First-principles data

## bare (-111) surface of monoclinic ZrO2, reaction ZnEt2 → ZnEt* + Et* (dissociative adsorption), cell area 1.33 nm²
r2SCAN+rVV10 results
remark: the saddle may be that of another motion; charges from the smooth valence density
total Bader charge of the atoms that came from the gas (at the transition state): 0.10 e

## clean (110) face of GeO2 in the tetragonal rutile structure, etch step SF4(g) → F (on 1 Ge) + SF3 (on 1 O) (SF4 breaking its S-F bond), cell area 1.07 nm²
r2SCAN+rVV10 results
remark: sensitive to the slab's thickness; charges from the smooth valence density
total Bader charge of the atoms that came from the gas (with the products adsorbed): -0.09 e